First-principles data

Crystal	Case	Functional	Remark	Initial-state O 1s binding energy relative to the average for oxygen in the defect-free film [eV]	Initial-state oxygen 1s core-electron binding energy minus that of the same atom without the defect [eV]
amorphous InGaZnO4 (cooled at 270 K/ps)	O atom (bonded to 2 In and 1 Ga; 3.25 Å from the defect) at an O vacancy holding two H (charge +2; as one H on metal and a hydroxyl; the missing O was bonded to 2 In and 2 Zn; nearest metals Zn at 1.7 Å, Zn at 1.9 Å, In at 2.9 Å, In at 3.4 Å and Ga at 3.5 Å)	r²SCAN	not checked against measurements; a learned potential made the glass; includes a lasting rearrangement of the glass; without the cell's charged background, about 0.2 eV higher per unit of positive charge; with the core hole its sign may differ	-0.88	-0.07